Computed values

At the DFT (PBEsol) level, Ru3CoW (space group Cm, #8) shows a mean atomic volume of 13.2 A^3/atom.
According to r²SCAN+D3(BJ), tetragonal CHN (external pressure of 1 GPa) has a mean atomic volume of 11.4 A^3/atom.
According to r2SCAN meta-GGA, Sn3Co2 (space group R-3c, #167) has a mean atomic volume of 19.2 A^3/atom.
At the MACE-MPA-0 (machine-learned potential) level, Ni6CrSi (space group P4/mmm, #123) shows a mean atomic volume of 11.0 A^3/atom.